{"formula": "anatase TiO₂ with 1 Be_Ti + 1 Be_i per 8 f.u.", "case": "lowest-energy config. found, stress σ = 0, s.g. P1, ideal anatase axes a ≤ b", "xc": "LDA", "remark": "the same calculation in r2SCAN+rVV10 missed its lab check; the cell is polar, so this may be a frozen ferroelectric's response", "soft-mode share of the ionic permittivity along c": 0.16}